First-principles data

| Formula | System | Functional | Remark | Segregation energy for the energetically preferred site, interstitial solute in bulk MoSi$_2$ as reference (negative = stable segregation) [eV] |
|---|---|---|---|---|
| interstitial H at the coincidence interface of tetragonal MoSi2(110) with O-terminated α-quartz SiO2(0001) | one solute atom per 1.59 nm², matched at 9:7 surface cells, rotated by 19°, SiO2 strained by 4.4% and 4% | r2SCAN | not checked against measurements; an idealized interface, with no sites tried inside the SiO2; the partner has distorted | -1.89 |